According to rev-vdW-DF2, La4Ge2Br3Cl (space group Cm) has a volume of 32.8 Å³ per atom. At the HSE06 hybrid DFT level, Mg₂Sn₂P₃Sb (space group C2, #5) shows a volume of 27.0 Å³ per atom. According to HSE12, SnGe₂ (space group P3̄m1, #164) (+1% biaxial strain in the (0001) plane) has a volume of 27.1 Å³ per atom. According to GGA-PBEsol, ZnAl₂GeN₄ (space group I4̄2m, #121) has a volume of 10.9 Å³ per atom. According to OFR2, PtAlSn (space group F4̄3m, #216) has a volume of 19.4 Å³ per atom. At the PET-OMAD-S (machine-learned potential) level, Hf₄RhIn (space group P4/mmm, #123) (-2.4% biaxial strain in the (001) plane) shows a volume of 19.9 Å³ per atom. According to PET-OMat-S (machine-learned potential), PtCuPS2 (space group Cmc21) has a volume of 16.9 Å³ per atom. At the DFT-LDA level, Rb2TeS2 (space group Cmc21) (+1% biaxial strain in the (001) plane) shows a volume of 29.6 Å³ per atom.